First-principles data

- Al substitution for Ti at the (011) TB of C54 TiSi₂, one solute atom per 1.13 nm², with a the shortest axis and c the longest: r2SCAN (remark: not checked against measurements) ΔE_seg for the lowest-energy segregation site, bulk TiSi₂ substitutional reference (negative = attractive) -0.52 eV
- Cl substituting for Si at the coincidence interface of C54 TiSi2(001) with Si-terminated 3C-SiC(111), one solute atom per 0.59 nm², matched at 3:7 surface cells, rotated by 10.7°, SiC strained by 1.6% and 1%, with a the shortest axis and c the longest: r2SCAN (remark: not checked against measurements; an idealized interface, with no sites tried inside the SiC) ΔE_seg for the lowest-energy segregation site, bulk TiSi₂ substitutional reference (negative = attractive) -1.23 eV
- S substituting for Si at the coincidence interface of C54 TiSi2(001) with two sheets of graphene, one solute atom per 0.59 nm², matched at 1:4 surface cells, rotated by 0.1°, graphene strained by -2.8% and -3.4%, with a the shortest axis and c the longest: rev-vdW-DF2 (remark: not checked against measurements; an idealized interface, with no sites tried inside the graphene) ΔE_seg for the lowest-energy segregation site, bulk TiSi₂ substitutional reference (negative = attractive) -1.42 eV
- As substituting for Si at the coincidence interface of C54 TiSi2(001) with Ti-terminated TiN(111), substituting on the most compressed Si site, one solute atom per 1.38 nm², matched at 7:19 surface cells, rotated by 4.2°, TiN strained by -3.1% and -3.6%, with a the shortest axis and c the longest: r2SCAN (remark: not checked against measurements; an idealized interface, with no sites tried inside the TiN; may not be fully relaxed; the host has moments that may be an artifact; the interface was relaxed in a higher electronic state) segregation energy relative to a substitutional site in bulk TiSi₂ (negative = favorable segregation) 0.03 eV